Compound & Symmetry & Theory & Result \\
\hline
Hf$_3$Rh$_5$ & #65 & DFT-r2SCAN & imaginary dielectric function ε$_2$ (interband only) at 0.5 eV 59; imaginary dielectric function ε$_2$ (interband only) at 0.75 eV 43; imaginary dielectric function ε$_2$ (interband only) at 1 eV 32; imaginary dielectric function ε$_2$ (interband only) at 1.25 eV 35; imaginary dielectric function ε$_2$ (interband only) at 1.5 eV 28; imaginary dielectric function ε$_2$ (interband only) at 2 eV 22 \\
BaPdPt$_2$ & #166 & DFT-r2SCAN & imaginary dielectric function ε$_2$ (interband only) at 3 eV 12; imaginary dielectric function ε$_2$ (interband only) at 5 eV 6.3 \\